crystal; space group; system; theory; remark; result
diamond cubic Si; Fd-3m; C on Si's site next to S on Si's site, charge +1, spin 1/2, about C3v symmetry, nucleus: C with 3 Si at 1.91 Å, part of the defect and with the most spin; PBEsol on HSE06 geometries; "sensitive to the k-mesh; rough, as it's sensitive to the k-mesh"; "isotropic ¹³C hyperfine coupling constant 22.2 MHz; anisotropic ¹³C HFC A_aniso (A∥ = A_iso + 2A_aniso) 16.5 MHz"
the gas-phase reaction InCl2(SMe) → InCl2 + SMe; -; -; PBE0-D3(BJ); -; "length of the In-S bond to the dissociating ligand before dissociation 2.350 Å; total bond order to the leaving ligand (Wiberg-Mayer analysis) 1.05; relaxed bond force constant k_relaxed for the bond that dissociates 203 N/m; Σq_Bader over the atoms of the leaving ligand, reactant state -0.33 e; electronic bond dissociation energy without fragment relaxation 277 kJ/mol"
ZnTe; -; Zn-site Fe; HSE06; "spin-orbit coupling matters here, and is left out; less sure for a partly filled d or f shell; this method missed its lab check"; "transition level ε(0/-) measured from the VBM 1.78 eV; transition level ε(0/-) measured down from the CBM 0.54 eV"
the reaction AlCl2I* → AlClI* + Cl* on Al/Sc-terminated Al3Sc(111); -; -; optB88-vdW//rev-vdW-DF2; the same calculation in rev-vdW-DF2 missed its lab check; "Ea from the adsorbed reactant 0.32 eV; ETS − E(gas-phase reactant) -1.89 eV"
Rh(CH2CHCH2)3/purge/SiH3N(CH3)2/purge sequence for thermal RhSi ALD on MnP-structured RhSi(011) with Si termination (cell axes b < a < c); -; doses: 10 Pa for 2 s then 100 Pa for 10 s, with 5 s purges; a mean-field microkinetic model on RPBE//rev-vdW-DF2 (worse than guessing on published processes); "this model missed its lab check; growth from the precursor alone may be false; the precursor already loosens a ligand as it lands; the model has no sink for the precursor's carbon, so any that stays limits growth; unlimited, CVD-like growth from an endless supply of gas, with solid C favoured"; "net Rh deposition per ALD cycle at 400 °C 0.54 atoms/nm²; net Si deposition per ALD cycle at 400 °C 0.71 atoms/nm²"
ytterbium-doped wurtzite AlN (33.3% of cation sites); -; stress-free, one quasi-random Al32Yb16N48 cell; PBEsol; the same calculation in r2SCAN+rVV10 missed its lab check; electromechanical coupling factor kt² 17.5 %
low-density a-InGaZnO4 (ρ = 4.75 g/cm³); -; "In atom (neighbours O at 2.06, 2.07, 2.12, 2.19 and 2.19 Å; nearest metal Ga at 2.90 Å; 4.53 Å from the defect) at an O vacancy (charge +1; the missing O was bonded to 2 In and 1 Ga; nearest metals Ga at 1.7 Å, In at 2.0 Å, In at 2.3 Å, Ga at 3.3 Å and Zn at 3.8 Å)"; r2SCAN; "not checked against measurements; a learned potential made the glass; this method's Ga and In couplings were 30 to 70% too small in two measured radicals; the isotropic part lacks core polarization; this form is never the stable one in HSE06"; "isotropic part of the ¹¹⁵In hyperfine tensor 60.7 MHz; ¹¹⁵In HFCC (smallest-magnitude principal component) 59.1 MHz; intermediate-magnitude principal value of the ¹¹⁵In hyperfine tensor 59.3 MHz; largest-magnitude principal value of the ¹¹⁵In hyperfine tensor 63.8 MHz"
model native oxide of Cu: Cu2O(100), bridging OH coverage 5.6 per nm²; -; tricarbonyl(cycloheptatriene)molybdenum adsorbed, 1.43 nm² cell, gas at 10 Pa; transition-state theory on r2SCAN+rVV10; not checked against measurements; log10(θ) at adsorption-desorption equilibrium for the intact molecule, 250 °C, reactions ignored -5.5